First-principles data

crystal	space group	method	atomic volume [Å^3/atom]
F1 Li2 Nb1 O2	P63/mmc	PBEsol	9.0